First-principles data

monoclinic HfO2, Cu incorporated on the Hf sublattice, charge +1, spin 1, about C1 symmetry, nucleus: Hf with 7 O at 2.06 to 2.17 Å, 4.44 Å from the atom with the most spin
functional: DD-PBE0 on HSE06 geometries
remark: hardly checked against measurements for such a metal; a lower, rearranged state exists; the ground state is unsure; the isotropic part lacks core polarization
isotropic ¹⁷⁷Hf hyperfine coupling a: -11.6 MHz
axial ¹⁷⁷Hf hyperfine coupling b (A∥ = a + 2b): 0.33 MHz